Simulation summary

Within r2SCAN+rVV10, Sn$_{3}$SbAs (R-3m) is found to have a density of 6.89 g/cm³, an energy above competing phases of 38 meV/atom, a cohesive energy of 3.26 eV/atom and a states at Fermi level of 0.45 per eV per atom.
Within r²SCAN, Fe$_{2}$CuGe (P4/mmm) is found to have a density of 8.35 g/cm³, an energy above competing phases of 62 meV/atom, a cohesive energy of 4.26 eV/atom and a states at Fermi level of 0.52 per eV per atom.
Ga$_{2}$Ge$_{3}$N$_{4}$ (R-3m) was studied in r²SCAN, where its density equals 5.64 g/cm³, its energy above competing phases equals 219 meV/atom, its cohesive energy equals 4.19 eV/atom and its states at Fermi level equals 0.09 per eV per atom.
Within r²SCAN, Mg2GeO4 (Fd-3m) is found to have a density of 4.39 g/cm³, an energy above competing phases of -18 meV/atom and a cohesive energy of 5.23 eV/atom. In the lab, Mg2GeO4 (Fd-3m) shows a density of 4.389 g/cm³ (spinel, single crystal, 298 K).